Simulation summary

## Sc2IrPdGa4 [Amm2]
r²SCAN results
Sc 3d orbital occupancy per atom: 1.8
centroid of the occupied Sc 3d PDOS (EF = 0): -2.04 eV
Ir 5d orbital occupancy per atom: 8.1
centroid of the occupied Ir 5d PDOS (EF = 0): -2.80 eV
Pd 4d orbital occupancy per atom: 9.2
centroid of the occupied Pd 4d PDOS (EF = 0): -3.81 eV

## LaRhIrGe2 [P4/nmm]
r²SCAN results
La 5d orbital occupancy per atom: 2.1
centroid of the occupied La 5d PDOS (EF = 0): -2.83 eV
La 4f orbital occupancy per atom: 0.2
centroid of the occupied La 4f PDOS (EF = 0): -1.92 eV
Rh 4d orbital occupancy per atom: 8.4
centroid of the occupied Rh 4d PDOS (EF = 0): -2.79 eV

## LaCu7Zn5 [Imm2]
r²SCAN results
Zn 3d orbital occupancy per atom: 10
centroid of the occupied Zn 3d PDOS (EF = 0): -7.67 eV

## Rb3BaZn2F9 [P-3m1]
r²SCAN results
Rb 4p orbital occupancy per atom: 6.0
DOS-weighted average of E − E_VBM over occupied Rb 4p states: -8.15 eV
Ba 5p orbital occupancy per atom: 5.9
DOS-weighted average of E − E_VBM over occupied Ba 5p states: -9.72 eV
Zn 3d orbital occupancy per atom: 10
DOS-weighted average of E − E_VBM over occupied Zn 3d states: -3.00 eV